- K4Y3UTe8 (R-3m, rhombohedral): r²SCAN+rVV10 V/N 35.5 A^3/atom
- CaAg2Ge (Cm, monoclinic): r2SCAN Bader partial charge averaged over Ca sites 1.40 e, Bader partial charge averaged over Ag sites -0.45 e, Bader partial charge averaged over Ge sites -0.51 e
- C13H9ClN2O4 (P-1): r²SCAN+rVV10 V/N 9.8 A^3/atom
- CaMn2F6 (P42/mnm): r²SCAN+U net magnetization 0.00 μB per atom
- Ge4P3 (R-3m): r²SCAN+rVV10 interband contribution to ε2 at 0.5 eV 52, interband contribution to ε2 at 0.75 eV 40, interband contribution to ε2 at 1 eV 37, interband contribution to ε2 at 1.25 eV 53, interband contribution to ε2 at 1.5 eV 55, interband contribution to ε2 at 2 eV 58
- CsLiZn2H6 (C2/c): r2SCAN Zn–H nearest-neighbor distance 1.57 Å, Li–H nearest-neighbor distance 1.82 Å, Cs–H nearest-neighbor distance 3.02 Å
- ZrSe (Pnma, orthorhombic): r2SCAN G-modulus 62.4 GPa, Young modulus 158 GPa, Poisson coefficient 0.27, calculated density 6.88 g/cm³, hydrostatic bulk modulus 111 GPa, universal anisotropy index A^U 0.96
- Cs2PbCdF6 (Fm-3m, cubic): r²SCAN shifted to the HSE06 gap + SOC refractive index n (λ → ∞) 1.64, ion-clamped dielectric constant 2.70, refractive index at 589 nm 1.67, constringence 38, direct absorption edge (α = 1 μm⁻¹) 5.61 eV, computed offset of the absorption onset above the band gap 0.68 eV